Computed values

tetragonal Cd$_4$Mg$_2$Sr (space group I4/mmm) by r2SCAN -> real part of the dielectric function at 633 nm -20, imaginary part of the dielectric constant at a wavelength of 633 nm 26